Computed values

Within HSE06 on r2SCAN+rVV10 geometries, wurtzite GaN doped with 8.33% Lu on the cation sites ((0001) film at 0% biaxial strain, one quasi-random Ga44Lu4N48 cell, lowest unconstrained path found for polarization reversal in 48 formula units) (remark: not checked against measurements) is found to have a ferroelectric switching energy barrier of 98.3 meV per formula unit.
Within GGA-PBEsol, Ga,F-codoped polar orthorhombic ZrO2 (Pca2₁) with Ga on 12.5% of cation sites and F on 6.25% of anion sites (stress-free, one quasi-random Zr28Ga4O60F4 cell, uniform polarization reversal with oxygen crossing the cation planes, through Pbcm) (remark: not checked against measurements) is found to have a ferroelectric switching energy barrier of 133.6 meV per formula unit, an E_reversed − E_initial (dopants fixed in place) of 14.5 meV per formula unit and a c-axis spontaneous polarization, half the polarization change on switching of 74.7 μC/cm2.
Within r2SCAN+rVV10, wurtzite AlN with Yb on 4.17% of the cation sites (stress-free, one quasi-random Al46Yb2N48 cell, lowest unconstrained path found for polarization reversal in 48 formula units) (remark: not checked against measurements) is found to have a ferroelectric switching energy barrier of 85.2 meV per formula unit.
Within r2SCAN+rVV10, wurtzite GaN with La on 16.7% of the cation sites ((0001) film at +2% biaxial strain, one quasi-random Ga40La8N48 cell, uniform polarization reversal through the layered hexagonal structure) (remark: not checked against measurements) is found to have a ferroelectric switching energy barrier of 392.7 meV per formula unit, an E_reversed − E_initial (dopants fixed in place) of 7.3 meV per formula unit and a c-axis spontaneous polarization, half the polarization change on switching of 112.5 μC/cm2.
Within HSE06 on r2SCAN+rVV10 geometries, wurtzite Al0.67Sc0.33N doped with 16.7% Ga on the cation sites ((0001) film at +3% biaxial strain, one quasi-random Al24Sc16Ga8N48 cell, uniform polarization reversal through the layered hexagonal structure) (remark: not checked against measurements) is found to have a ferroelectric switching energy barrier of 108.6 meV per formula unit.
Ca and Hf co-doped wurtzite AlN (12.5% and 12.5% of cation sites, respectively) (stress-free, one quasi-random Al36Ca6Hf6N48 cell, uniform polarization reversal through the layered hexagonal structure) was studied in GGA-PBEsol (remark: not checked against measurements), where its ferroelectric switching energy barrier equals 128.8 meV per formula unit, its E_reversed − E_initial (dopants fixed in place) equals -9.5 meV per formula unit and its c-axis spontaneous polarization, half the polarization change on switching equals 115.1 μC/cm2.
Within DFT-LDA, wurtzite GaN with Sc on 16.7% of the cation sites ((0001) film at +2% biaxial strain, one quasi-random Ga40Sc8N48 cell, uniform polarization reversal through the layered hexagonal structure) (remark: not checked against measurements) is found to have a ferroelectric switching energy barrier of 337.2 meV per formula unit and an E_reversed − E_initial (dopants fixed in place) of 0.1 meV per formula unit.
wurtzite ZnO doped with 25% Sr on the cation sites (stress-free, one quasi-random Zn36Sr12O48 cell, uniform polarization reversal through the layered hexagonal structure) was studied in GGA-PBEsol (remark: not checked against measurements), where its ferroelectric switching energy barrier equals 137.6 meV per formula unit, its E_reversed − E_initial (dopants fixed in place) equals 9.3 meV per formula unit and its c-axis spontaneous polarization, half the polarization change on switching equals 72.0 μC/cm2.
Within DFT-LDA, wurtzite Al0.67Sc0.33N doped with 8.33% B on the cation sites (stress-free, one quasi-random Al28Sc16B4N48 cell, uniform polarization reversal through the layered hexagonal structure) (remark: not checked against measurements) is found to have a ferroelectric switching energy barrier of 81.0 meV per formula unit and an E_reversed − E_initial (dopants fixed in place) of 19.5 meV per formula unit.
Within r2SCAN+rVV10, wurtzite GaN doped with 8.33% B on the cation sites ((0001) film at +2% biaxial strain, one quasi-random Ga44B4N48 cell, uniform polarization reversal through the layered hexagonal structure) (remark: not checked against measurements) is found to have a ferroelectric switching energy barrier of 416.2 meV per formula unit and an E_reversed − E_initial (dopants fixed in place) of 0.0 meV per formula unit.
Within r²SCAN, wurtzite Al0.67Sc0.33N doped with 12.5% B on the cation sites (stress-free, one quasi-random Al26Sc16B6N48 cell, lowest unconstrained path found for polarization reversal in 48 formula units) (remark: not checked against measurements) is found to have a ferroelectric switching energy barrier of 63.0 meV per formula unit.
Within GGA-PBEsol, ZrO2:Zn (Pca2₁, 9.38% cation-site substitution, 4.69% of O sites vacant for charge balance) (stress-free, one quasi-random Zr29Zn3O61 cell, lowest unconstrained path found for polarization reversal in 32 formula units) (remark: not checked against measurements) is found to have a ferroelectric switching energy barrier of 47.2 meV per formula unit.